Calculated properties

## Co2 Fe1 Mn1 Ni6 (space group P21/m, #11)
hybrid DFT (HSE06) results
remark: doubtful: it includes the strain energy of another functional's geometry
ΔE_mix vs. P21/m MnFe3Ni6 and P21/m MnCo3Ni6: -16.46 meV/atom